DFT results

Task: estimate the DFT (PBE) result for WO3 (Pbca) (+2% uniaxial strain along [001], other dimensions held) (remark: doubtful).
Answer: hole eff. mass (directional harmonic avg.) 1.683 mₑ

Q: What does DFT (PBEsol) give for Zr3SiO8 (Pmmm) (on the lattice of Zr3TiO8)?
A: The hole eff. mass (directional harmonic avg.) is 0.983 mₑ.

Q: What does DFT (r2SCAN) give for La3Si2N3O4 (I-4m2, tetragonal) (fixed La3Ti2N3O4 cell) (remark: doubtful)?
A: The hole eff. mass (directional harmonic avg.) is 4.655 mₑ.

Task: estimate the DFT-LDA result for WSeTe (P-6m2, hexagonal) (remark: doubtful).
Answer: hole eff. mass (directional harmonic avg.) 0.595 mₑ